## gallium zinc oxide (amorphous, 5 Ga per 1 Zn), O atom (bonded to 3 Ga; 2.85 Å from the defect) at an O vacancy (charge +2; the missing O was bonded to 3 Ga; nearest metals Ga at 2.2 Å, Ga at 2.3 Å, Ga at 2.4 Å, Ga at 2.9 Å and Ga at 3.3 Å)
HSE06 on r2SCAN geometries results
remark: such values missed their lab check; a learned potential made the glass
¹⁷O quadrupole coupling C_Q (eQV_zz/h): 6.58 MHz

## clean (001) surface of Si0.5Ge0.5, 2×1-reconstructed, band of the Si-H stretch of SiH bonded to two Ge and Si (one mode per cell) at the reacting site after the step SiH3CH3(g) → SiH2CH3* + H* (at the two atoms of one dimer (bare Si and bare Si)), simulation cell of 2.5 nm²
rev-vdW-DF2 results
remark: the product may have lower forms
average interatomic distance in the bonds that stretch: 1.508 Å

## titanium monosilicide in Pnma, Mn_Si defect
RPBE on r2SCAN geometries results
Mn site moment, m(Mn): 1.86 μ_B

## β-Si3N4(0001) slab with 6.0 NH2 and 6.0 NH surface sites per nm², reaction N-H* + Ge(OEt)4 → N-Ge(OEt)3* + EtOH (first ligand exchange), simulation cell of area 1.50 nm²
rev-vdW-DF2//r2SCAN+rVV10 results
remark: not checked against measurements
adsorption energy E_ads of the reactant (negative = exothermic): -0.79 eV
ΔE from infinitely separated reactants to infinitely separated products: -0.39 eV
energy of the separated products relative to the separated reactants for the best site identified: -0.48 eV
energy of the adsorbed products relative to the separated reactants, prior to desorption: -0.72 eV
gaseous product desorption energy: 0.33 eV

## indium zinc oxide (amorphous, 1 In per 3 Zn), Zn atom (neighbours O at 1.81, 1.90 and 1.92 Å; nearest metal Zn at 2.76 Å; 2.36 Å from the defect) at an O vacancy (charge +2; the missing O was bonded to 1 In and 3 Zn; nearest metals Zn at 2.4 Å, In at 2.4 Å, Zn at 2.5 Å, Zn at 2.7 Å and Zn at 2.9 Å)
r2SCAN ΔSCF results
remark: not checked against measurements; a learned potential made the glass; without the cell's charged background, about 0.2 eV higher per unit of positive charge
Zn 2p XPS binding energy shift vs. the mean over Zn atoms in the defect-free film: 0.94 eV

## bare Ir(111), ordered monolayer of the thiol C11H22S (R-SH → RS* + ½ H2, R = undec-10-enyl), 4.49 molecules per nm², 2 per cell
r2SCAN+rVV10 on rev-vdW-DF2 geometries results
remark: this kind of calculation missed its lab check; such changes were mostly too negative
ΔΦ: -1.76 eV

## Si–C bond cleavage by aqueous HF2⁻ in the low-k organosilicate cluster model Si(OH)3-CH3, associative path, 1 extra explicit water, 1 M etchant
LC-ωPBE-D3(BJ)/SMD//B3LYP-D4 results
remark: this method missed its lab check; the change with temperature is unreliable; B3LYP-D4 and ωB97M-V disagree, so the saddle may be misplaced; with so few waters the barrier may be far off
log10 k (Eyring, per bond, k in s⁻¹, 80 °C, 1 M etchant): -12.1

## α-aluminum oxide, Zr_Al-Cl_O associate, charge +1, spin 1/2, about C1 symmetry, nucleus: Zr with 5 O at 2.01 to 2.27 Å and 1 Cl at 2.39 Å, part of the defect and with the most spin
DD-PBE0 on HSE06 geometries results
remark: hardly checked against measurements for such a metal; much of the isotropic part may be the PAW potential's error; the isotropic part is numerically unsure by about 3 MHz; the orbital term is left out, and may be large; the isotropic part lacks core polarization
⁹¹Zr isotropic hyperfine coupling constant: 150 MHz

## an Al vacancy near the interface of Al2O3 on Al0.25Ga0.75N(0001), 0.8 Å into the Al0.25Ga0.75N from interface 1, the Ga face, (0001), of Al0.25Ga0.75N against Al2O3, at a site bonded to 3 N + 1 O
hybrid DFT (HSE06) results
remark: one site in one model; the defect moves or rebonds away from this site; includes a wider rearrangement of the stack; not converged with the cell's size; this method missed its lab check; includes rebonding
ε_vert(+3→+2) − E_VBM(Al0.25Ga0.75N): 3.03 eV
relaxation energy after the vertical transition from charge +3 to +2: 1.58 eV
ε_vert(+2→+3) − E_VBM(Al0.25Ga0.75N): -0.30 eV
relaxation energy after the vertical transition from charge +2 to +3: 1.75 eV
ΔQ (+3/+2): 12.8 amu^½ Å

## gaseous Al(CH2tBu)Cl2, name: dichloro(neopentyl)aluminium
binary-encounter-Bethe (BEB) theory on G0W0 levels//ωB97X-D3(BJ) results
remark: not checked against measurements
σ_ion (total, electron impact, 12 eV): 0.258 Å²
σ_ion (total, electron impact, 15 eV): 2.88 Å²
σ_ion (total, electron impact, 20 eV): 8.65 Å²
σ_ion (total, electron impact, 30 eV): 16.6 Å²
σ_ion (total, electron impact, 50 eV): 22.8 Å²
σ_ion (total, electron impact, 70 eV): 23.9 Å²

## acid hydrolysis of the Ge–H bond in GeH3-H by aqueous H3O⁺, with 3 extra water molecules treated explicitly, 1 mol L⁻¹ etchant, direct pathway involving no adduct
B3LYP-D4/C-PCM results
remark: this method missed its lab check; ωB97M-V's barriers for Ge and SiGe are far above those from measured etch rates
free energy difference at 25 °C between the two points that fix the ωB97M-V barrier (upper minus lower): 144.0 kJ/mol

## adsorbate-free Cu (111) facet, Si atom (bonded to 2 H and 2 N, and to 2 Cu of the surface) of intact adsorbed SiH2(NMe2)2, adsorbate coverage of 1.14 per nm²
PBEsol ΔSCF on r2SCAN+rVV10 geometries results
remark: not checked against measurements
core-level Si 2p3/2 binding-energy shift (relative to Si bonded to 2 H and 2 N in gaseous SiH2(NMe2)2, after adding the adsorbate-free surface's work function): -0.60 eV

## fluorinated monoclinic HfO2(-111) with a surface F density of 18.3 × 10¹⁴ cm⁻², N atom (bonded to 2 C and Hf, and to Hf of the surface) of intact adsorbed HfCp(NMe2)3, adsorbate coverage of 0.76 per nm²
HSE06 ΔSCF on r2SCAN+rVV10 geometries results
remark: its lab check passed, but had no case like this; the surface is metastable, as it has a lower form; a bond of the surface opens
BE(N 1s) relative to E_vac of the surface prior to adsorption (single-line experimental calibration): 405.95 eV

## an N vacancy with added F near the interface of h-BN on monolayer WSe2, 1.9 Å into the h-BN from interface 1
r2SCAN+rVV10 results
remark: one site in one model; includes a wider rearrangement of the stack; its depth differs with its charge; not checked against measurements
ΔE_pass vs. F2 molecules, Fermi level at the monolayer WSe2 midgap (exothermic < 0): -4.51 eV
passivation reaction energy (negative if exothermic) from HF, releasing 1/2 H2 (Fermi level at mid-gap of monolayer WSe2): -1.70 eV

## gas-phase dissociative ionization e⁻ + NbCl4(NHtBu) → NbCl3(NHtBu)⁺ + Cl + 2 e⁻
r2SCAN-D4//ωB97X-D3(BJ) results
remark: not checked against measurements
E_th (thermochemical, 0 K): 9.97 eV

## hafnium diboride in P6/mmm, nitrogen trapped by the boron vacancy, N at a site neighboring 2 B
DFT (r2SCAN) results
minimum N-B distance: 1.62 Å
off-center displacement of N from the vacancy at the nearest ideal B site: 0.40 Å

## elementary step Rh(hfac)(CO)2* → Rh(CF3C(O)CC(CF3)O)(CO)2* + H* on Si-precovered Rh(211) (4.5 Si/nm²), 1.78 nm² cell, hfac: hexafluoroacetylacetonate
harmonic transition-state theory on optB88-vdW//rev-vdW-DF2 results
remark: the same calculation in rev-vdW-DF2 missed its lab check on clean surfaces' barriers; may be too fast, as any rise to the separated fragments isn't counted
log10(k_1/s⁻¹), forward step, T = 200 °C: 3.8
log10(k_1/s⁻¹), forward step, T = 300 °C: 5.4
log10(k_1/s⁻¹), forward step, T = 400 °C: 6.5
log10 of the reactive sticking coefficient at 300 °C: 0.0

## Ge(100)-2×1 surface saturated with H–Ge–Ge–OH dimers, all oriented the same way within a row, surface O atom (bonded to Ge, and to Ga of the adsorbate; level with the adsorbate-free surface's top heavy atom) beside the adsorbed product of the step O-H* + GaMe3 → O-GaMe2* + CH4, adsorbate coverage of 0.78 per nm²
r2SCAN on r2SCAN+rVV10 geometries results
remark: the product may have lower forms
atoms-in-molecules (AIM) charge on O in the ground state: -1.25 e
O Bader charge (core-hole state, incl. hole charge): -0.76 e

## cubic STO, Pt_Sr defect
hybrid DFT (HSE06) results
remark: this charge state isn't settled
shortest Pt–O bond length, q = 0: 2.02 Å
displacement of Pt from the lattice site in charge state 0: 1.58 Å

## non-crystalline Ga2O3, O atom (bonded to 3 Ga; 3.83 Å from the defect) at an O vacancy holding two H (charge +2; as one H on metal and a hydroxyl; the missing O was bonded to 3 Ga; nearest metals Ga at 1.8 Å, Ga at 1.9 Å, Ga at 2.3 Å, Ga at 3.0 Å and Ga at 3.7 Å)
LAK on r2SCAN geometries results
remark: such values missed their lab check; a learned potential made the glass
¹⁷O quadrupole coupling C_Q (eQV_zz/h): 5.18 MHz

## reaction Ni(iPr-dad)2* + O* → Ni(CH3CH(CH3)NCHCHNC(CH3)CH3)(iPr-dad)* + OH* on Ni(111), iPr-dad: 1,4-diisopropyl-1,4-diazabutadiene
RPBE//rev-vdW-DF2 results
remark: this method puts whole depositions too far uphill; close to its periodic image, so may depend on the cell's size
ΔE_r (each adsorbed species calculated separately): -0.40 eV

## Ru(0001), with a quarter layer of O in hcp hollows (2×2), band of the C-H stretch of CH bonded to two C and Pt (4 modes per cell) at the reacting site after the step Pt(MeCp)Me3 → C9H15Pt* + H* (Pt(MeCp)Me3 dissociates at a C-H bond of the ring's methyl), 1.0 nm² cell
DFT (PBEsol) results
remark: such values missed their lab check in r2SCAN+rVV10; the product may have lower forms
intensity-weighted ⟨ν̃_harm⟩: 3148 1/cm

## HF attack on a SiF3-OSiH3 cluster representing SiO2 with Si–O bond rupture in aqueous medium, no extra explicit H2O, [etchant] = 1 M, associative mechanism
PBE0-D3(BJ)/SMD//B3LYP-D4 results
remark: this method missed its lab check
G(reactant complex) − G(separated reactants) at 25 °C: 16.2 kJ/mol
G(TS1) − G(separated reactants) for Si–F bond formation with H transfer at 25 °C: 101.4 kJ/mol
ΔG(INT) vs. separated reactants (adduct, 25 °C): 21.1 kJ/mol
Gibbs energy ΔG of the post-reactive complex relative to the reactants at infinite separation (25 °C): 19.4 kJ/mol

## indium gallium oxide (amorphous, 3 In per 1 Ga), O atom (bonded to 2 In and 1 Ga; 3.70 Å from the defect) at interstitial H (charge -1; as a hydroxyl; nearest metals Ga at 2.4 Å, In at 2.6 Å, In at 2.7 Å, In at 2.8 Å and In at 2.9 Å)
DFT (r2SCAN) results
remark: such values missed their lab check; a learned potential made the glass; metals trap two of the electrons, and in HSE06 such forms are almost never as stable as charge +1; includes a lasting rearrangement of the glass
¹⁷O quadrupole coupling C_Q (eQV_zz/h): 4.90 MHz
quadrupolar asymmetry parameter η_Q: 0.13

## wurtzite ZnO containing 8.33 at.% cadmium relative to total cations, (0001) film, in-plane biaxial strain -3%, a single quasi-random Zn44Cd4O48 configuration
HSE06 on r2SCAN+rVV10 geometries results
remark: this method missed its lab check
computed band-gap energy (counting any defect levels): 2.30 eV

## a Si vacancy near the interface of SiO2 on 4H-SiC(1-100), 3.7 Å into the 4H-SiC from interface 1, at a site bonded to 4 C
hybrid DFT (HSE06) results
remark: one site in one model
net spin magnetic moment in charge state -3: 1 μ_B
shortest C-C distance across the vacancy in charge state -3: 3.36 Å
largest atomic Hirshfeld spin population, on C, charge state -3: 0.55 μ_B

## In-Ga-Zn oxide (amorphous, 2:1:3 metal atomic ratio), O atom (bonded to 3 In and 1 Zn; 2.49 Å from the defect) at interstitial H (charge +1; as a hydroxyl; nearest metals Zn at 2.4 Å, In at 2.5 Å, Zn at 2.7 Å, In at 2.7 Å and Ga at 3.0 Å)
DFT (r2SCAN) results
remark: not checked against measurements; a learned potential made the glass; includes a lasting rearrangement of the glass; without the cell's charged background, about 0.2 eV higher per unit of positive charge; with the core hole its sign may differ
initial-state O 1s core-level shift (CLS) from the mean O binding energy in the defect-free film: 0.27 eV
ΔE_B(O 1s, initial state) with respect to the same site in the defect-free cell: 0.07 eV

## interfacial Mn at coincident Rh(111)/w-AlN(000-1) (N-terminated), one impurity atom per 0.75 nm², near-coincidence match of 4:3 surface cells, in-plane rotation 30°, misfit accommodated by straining AlN -0.1% and -0.1%
DFT (r2SCAN) results
remark: this method missed its lab check; an idealized interface, with no sites tried inside the AlN
change in Griffith work of interfacial separation per solute atom (Rice-Wang, negative if embrittling), solute on the rhodium fracture surface: 0.29 eV
W_sep(segregated) − W_sep(clean), solute on the Rh free surface: 0.06 J/m^2

## AlH2Cp adsorbed on Al-terminated Ni2Al3(10-11)
optB88-vdW//rev-vdW-DF2 results
remark: the same calculation in rev-vdW-DF2 missed its lab check on binding energies; an adsorbate's ring lies on the surface, and has nearly left its metal
harmonic Gibbs free energy of adsorption at 10 Pa and 200 °C: -0.86 eV
harmonic Gibbs free energy of adsorption at 10 Pa and 300 °C: -0.54 eV
harmonic Gibbs free energy of adsorption at 10 Pa and 400 °C: -0.22 eV

## planar-constrained hexagonal h-ZnO doped with Hf on 2.08% of cation sites and charge-balanced by 2.08% cation vacancies, unstressed, disorder represented by a single Zn46HfO48 quasirandom cell
DFT (LDA) results
remark: not checked against measurements
lattice constant a: 3.366 Å
lattice parameter c: 4.464 Å

## SiH3Cl* dissociating to SiH3* + Cl* on Co/Si-terminated CoSi(100) at 3.2 Me-amd/nm², 1.56 nm² cell, Me-amd: N,N'-dimethylacetamidinate
rev-vdW-DF2 results
remark: this method missed its lab check on clean surfaces' barriers; the layer rearranges into a lower form than its reference; the layer has a lower arrangement that the search missed
reverse activation barrier from the separately adsorbed products: 1.45 eV

## Pt(111) (clean surface), ordered monolayer of the alkyne C20H38 (R-C≡CH → RCC* + ½ H2, R = octadecyl)
BEEF-vdW on rev-vdW-DF2 geometries results
remark: this kind of calculation missed its lab check; at one density or more, includes a rearrangement of the surface
energetically most favorable coverage on a per-molecule basis (out of 3.75, 4.28 and 5): 3.75 molecules/nm²